Calculated properties

unsupported 6-cation-layer Hf0.5Zr0.5O2 (101) slab cleaved from the tetragonal P42/nmc phase, indexed on a 3.6 × 3.6 × 5.2 Å cell, Hf and Zr in alternate planes, bare, doped with 1 Ti for Hf per 45 Å² cell, dopants in the middle layers
functional: one-shot HSE06 on r²SCAN+rVV10 orbitals and geometries
remark: not checked against measurements
dopant formation energy with rutile TiO2 as source and monoclinic HfO2 as sink: 0.207 eV per Ti

freestanding (001)-oriented monoclinic HfO2 (P21/c) thin film with a thickness of 6 cation layers, 2×1 cell, bare, doped with 1 Ti for Hf per 53 Å² cell, dopants in the outermost cation layer
functional: r²SCAN on r²SCAN+rVV10 geometries
remark: not checked against measurements
dopant formation energy with rutile TiO2 as source and monoclinic HfO2 as sink: -0.296 eV per Ti
vacuum-level offset of the doped film minus that of the undoped film (dopant-side face relative to the opposite face): 0.03 eV